First-principles data

Within DFT (LDA), ScGaN2 (P4/nmm) is found to have a volume of 10 Å³ per atom.

Within DFT (PBEsol), scandium indium nitride (Sc6InN7) (No. 139) is found to have an elastic constant C44 of 153.7 GPa, a Poisson's ratio (Hill average) of 0.208, a longitudinal speed of sound in a polycrystal of 8.982 km/s, a transverse speed of sound in a polycrystal of 5.452 km/s and an elastic Debye temperature of 797.9 K.

Within SevenNet-0 (machine-learned potential), AlCoIrNi intermetallic (No. 47) (remark: doubtful: it relaxed to a cell whose proportions differ from the given one's by over 8%; without LO-TO splitting) is found to have a top optical phonon of 285 cm⁻¹.

cesium lanthanum bismuth telluride (Cs2LaBiTe4) (No. 10) was studied in DFT (r2SCAN), where its lowest optical phonon at the zone centre (negative if imaginary) equals 29.24 cm⁻¹, its mean electronic relative permittivity equals 7.146 and its long-wavelength refractive index (mean over directions) equals 2.673.

Sr2NiAuN (P4/mmm) was studied in DFT (PBEsol), where its lowest optical phonon at the zone centre (negative if imaginary) equals 49.46 cm⁻¹, its resistivity from phonons at 300 K (in the basal plane) equals 27.35 μΩ cm, its resistivity from phonons at 300 K (along c) equals 6.918 μΩ cm, its electron-phonon coupling constant λ equals 0.200 and its electrons' mean free path at 300 K equals 12.49 nm.

Within HSEsol+SOC, CsTlCu2Br2Cl2 (C2) is found to have a calculated band gap of 3.5 eV.

Within AM05, SnGe4O9 (No. 5) (remark: doubtful) is found to have a hole mass (harmonic mean over directions) of 3.583 m_e.

Nb2TaMo (C2/m) was studied in r2SCAN+SOC, where its volume equals 17 Å³ per atom.